Compound  Symmetry  Method  Result
orthorhombic Sc-In-Al compound Sc₂InAl  Pmmm  r2SCAN  elastic tensor component C11 108 GPa; elastic tensor component C12 59.8 GPa; elastic tensor component C13 58.7 GPa; elastic tensor component C22 122 GPa; elastic tensor component C23 58.0 GPa; elastic tensor component C33 108 GPa
monoclinic SmK₃As₂S₈  C2/c  r2SCAN+rVV10  elastic tensor component C46 0.3 GPa
monoclinic Y-Mg-Pd compound YMg₁₁Pd  C2/m  r2SCAN  elastic tensor component C44 41.8 GPa; elastic tensor component C55 29.9 GPa; elastic tensor component C66 23.3 GPa; elastic tensor component C15 2.8 GPa; elastic tensor component C25 -4.9 GPa; elastic tensor component C35 -0.4 GPa
orthorhombic HfRhP (hafnium rhodium phosphide)  Pnma  r2SCAN  elastic tensor component C44 118 GPa; elastic tensor component C55 122 GPa; elastic tensor component C66 130 GPa
CsTaI6  C2/c  r2SCAN+rVV10  elastic tensor component C44 7.3 GPa; elastic tensor component C55 7.2 GPa; elastic tensor component C66 8.1 GPa; elastic tensor component C15 -0.8 GPa; elastic tensor component C25 -0.1 GPa; elastic tensor component C35 1.1 GPa
tetragonal Ba₂RhN₂ (barium rhodium nitride)  I4/mmm  r2SCAN  elastic tensor component C11 79.7 GPa; elastic tensor component C12 57.9 GPa; elastic tensor component C13 41.9 GPa; elastic tensor component C33 125 GPa; elastic tensor component C44 18.5 GPa; elastic tensor component C66 40.1 GPa
orthorhombic Pt-Cu-Ga compound Pt₂CuGa  Cmmm  r2SCAN  elastic tensor component C11 342 GPa; elastic tensor component C12 186 GPa; elastic tensor component C13 125 GPa; elastic tensor component C22 252 GPa; elastic tensor component C23 180 GPa; elastic tensor component C33 336 GPa
monoclinic Pd₄Cu₃Sb₂ (palladium copper antimonide)  C2/m  r2SCAN  elastic tensor component C11 202 GPa; elastic tensor component C12 127 GPa; elastic tensor component C13 121 GPa; elastic tensor component C22 180 GPa; elastic tensor component C23 128 GPa; elastic tensor component C33 183 GPa